Computed values

Calculations on BaMnPbBi (space group #44) with DFT-PBE yield a lattice constant a of 4.559 Å, a b-axis lattice constant of 4.655 Å, a c-axis lattice parameter of 24.89 Å, a ρ_calc of 7.650 g/cm3, an average distance from each atom to its closest neighbor of 3.126 Å and a shortest Ba–neighbor distance in the first coordination shell of 3.578 Å.